{"compound": "In7Al", "space_group": "Fm-3m", "system": "Cd substituting for In (next to 12 In), 1 in 28", "method": "PBEsol", "remark": "doubtful", "DOS near EF (about ±0.4 eV) [states/eV per atom]": 0.559}
{"compound": "tetragonal Cu2ZnAsS4", "space_group": "I-42m", "system": "tellurium substituting for sulfur, 1-in-16 replacement", "method": "TM", "DOS near EF (about ±0.4 eV) [states/eV per atom]": 0.374}
{"compound": "monoclinic MoReS3Te", "space_group": "Pm", "system": "antimony substituting for molybdenum (3-fold site), 1-in-4 replacement", "method": "r2SCAN+rVV10", "DOS near EF (about ±0.4 eV) [states/eV per atom]": 0.323}
{"compound": "tetragonal Ca2MgPt7P3", "space_group": "I-4m2", "system": "neutral missing calcium atom, periodic cell with 26 atoms", "method": "PBEsol", "DOS near EF (about ±0.4 eV) [states/eV per atom]": 0.359}
{"compound": "tetragonal La2Ir4ZnGe3", "space_group": "P-4m2", "system": "neutral nitrogen in an interstitial position, periodic cell with 30 atoms", "method": "r2SCAN+rVV10", "DOS near EF (about ±0.4 eV) [states/eV per atom]": 0.464}
{"compound": "Sc5C", "space_group": "R-3m", "system": "O substituting for C, 1 in 4", "method": "LDA", "DOS near EF (about ±0.4 eV) [states/eV per atom]": 1.332}
{"compound": "tetragonal CsMnAs", "space_group": "P4/nmm", "method": "LDA", "remark": "doubtful: the cell's symmetry or starting geometry may have kept it from a lower structure", "DOS near EF (about ±0.4 eV) [states/eV per atom]": 0.549}
{"compound": "Y2Pd2Ga3", "space_group": "C2/m", "system": "neutral Ga vacancy (6-fold site), 28-atom cell", "method": "HSE06", "DOS near EF (about ±0.4 eV) [states/eV per atom]": 0.459}
{"compound": "trigonal Hf2VS4Se2", "space_group": "P-3m1", "system": "neutral hafnium-on-vanadium antisite, periodic cell with 36 atoms", "method": "rVV10", "DOS near EF (about ±0.4 eV) [states/eV per atom]": 0.259, "spin polarisation near the Fermi level [%]": 61.99, "cell spin magnetic moment [Bohr magnetons]": 3.201, "maximum spin magnetic moment on a single atom [Bohr magnetons]": 1.199}
{"compound": "D022 VAl3", "system": "cobalt substituting for vanadium, 1-in-9 replacement", "method": "AM05", "DOS near EF (about ±0.4 eV) [states/eV per atom]": 0.353}
{"compound": "orthorhombic BaNiGe", "space_group": "Pnma", "method": "optB88-vdW", "DOS near EF (about ±0.4 eV) [states/eV per atom]": 0.623}
{"compound": "4H-Ag", "system": "chromium at a substitutional site (site 2 of 2), 1-in-36 replacement", "method": "GAM", "DOS near EF (about ±0.4 eV) [states/eV per atom]": 0.283, "spin polarisation near the Fermi level [%]": 3.51, "cell spin magnetic moment [Bohr magnetons]": 4.729, "maximum spin magnetic moment on a single atom [Bohr magnetons]": 3.945}
{"compound": "rhombohedral TiTa5C3", "space_group": "R3", "system": "molybdenum substituting for tantalum (site 2 of 3), 1-in-20 replacement", "method": "LDA", "DOS near EF (about ±0.4 eV) [states/eV per atom]": 0.494}
{"compound": "Ti2In3Al3", "space_group": "Pmmm", "method": "r2SCAN-L", "DOS near EF (about ±0.4 eV) [states/eV per atom]": 0.633}
{"compound": "monoclinic Ca3Pt7Zn2", "space_group": "C2/m", "system": "cadmium substituting for zinc, 1-in-6 replacement", "method": "r²SCAN", "DOS near EF (about ±0.4 eV) [states/eV per atom]": 0.476}
{"compound": "La2Y3ScTe6", "space_group": "P-1", "system": "neutral La-on-Y antisite (site 1 of 2), 36-atom cell", "method": "LDA", "DOS near EF (about ±0.4 eV) [states/eV per atom]": 0.654}
{"compound": "SrLaTi2O6", "space_group": "Pmn21", "system": "H substituting for O (site 3 of 4), 1 in 24", "method": "HISS", "DOS near EF (about ±0.4 eV) [states/eV per atom]": 0.240}
{"compound": "orthorhombic La3ZnO6", "space_group": "Cmc21", "method": "PBEsol", "DOS near EF (about ±0.4 eV) [states/eV per atom]": 0.906}
{"compound": "Rb4Al5In", "space_group": "Imm2", "method": "PBEsol", "DOS near EF (about ±0.4 eV) [states/eV per atom]": 0.174}
{"compound": "rhombohedral TiCu2Al4", "space_group": "R3m", "system": "scandium substituting for titanium, 1-in-4 replacement", "method": "HSE06", "DOS near EF (about ±0.4 eV) [states/eV per atom]": 0.383}
{"compound": "tetragonal AuCu3", "space_group": "I4/mmm", "method": "vdW-DF3-opt1", "DOS near EF (about ±0.4 eV) [states/eV per atom]": 0.297}
{"compound": "tetragonal Ba2Ag3GaAl4", "space_group": "P-4m2", "method": "HSE06", "DOS near EF (about ±0.4 eV) [states/eV per atom]": 0.484}
{"compound": "tetragonal LaPd5Al2", "space_group": "I4/mmm", "system": "neutral missing lanthanum atom, periodic cell with 32 atoms", "method": "HSE06", "DOS near EF (about ±0.4 eV) [states/eV per atom]": 0.283}
{"compound": "B2 IrAl", "space_group": "Pm-3m", "system": "Rh substituting for Ir, 1 in 16", "method": "r²SCAN", "DOS near EF (about ±0.4 eV) [states/eV per atom]": 0.320}